When SiHCH3 adsorbed on Si-terminated NbSi2(10-12) is calculated with rev-vdW-DF2, the nearest-neighbour distance from adsorbate Si to surface Si is 2.51 angstrom, the shortest Si–Nb bond length between adsorbate and surface is 2.57 angstrom, the shortest H–Nb bond length between adsorbate and surface is 1.92 angstrom, the C-H bond length of the adsorbed species is 1.10 angstrom, the C-Si bond length of the adsorbed species is 1.88 angstrom and the Si-H bond length of the adsorbed species is 1.73 angstrom.

When adsorbed SiFCH$_{3}$ on Ni/Si-terminated NiSi(111) is calculated with rev-vdW-DF2, the nearest-neighbour distance from adsorbate Si to surface Si is 2.37 angstrom, the C-H bond length of the adsorbed species is 1.10 angstrom, the C-Si bond length of the adsorbed species is 1.87 angstrom and the Si-F bond length of the adsorbed species is 1.63 angstrom.

When SiCl adsorbed on Si-terminated NiSi2(111) is calculated with rev-vdW-DF2, the nearest-neighbour distance from adsorbate Si to surface Si is 2.38 angstrom, the shortest Si–Ni bond length between adsorbate and surface is 2.49 angstrom and the Si-Cl bond length of the adsorbed species is 2.11 angstrom.

We ran rev-vdW-DF2 on SiBr2I adsorbed on Si-terminated tetragonal MoSi2(112) and found that its nearest-neighbour distance from adsorbate Si to surface Si is 2.35 angstrom, its maximum Br-Si bond length within the adsorbate is 2.25 angstrom and its Si-I bond length of the adsorbed species is 2.49 angstrom.